* NiSc (110) surface (space group Pm-3m), 17.7 Å film: DFT (r2SCAN) surface energy γ 1.41 J m-2
* Al<sub>2</sub>SrBa<sub>2</sub>As<sub>4</sub> (010) surface (space group C2/m), 6.2 Å film: DFT (r2SCAN) surface energy γ 0.90 J m-2
* Sn<sub>2</sub>Pb<sub>3</sub>Se<sub>5</sub> (100) surface (space group Immm), 8.5 Å film: hybrid DFT (HSE06) surface energy γ 0.19 J m-2
* Bi<sub>2</sub>La<sub>4</sub>AsN<sub>2</sub> (010) surface (space group C2/m), 6.2 Å film: r²SCAN+SOC (remark: doubtful: it includes the strain energy of another functional's geometry) surface energy γ 0.78 J m-2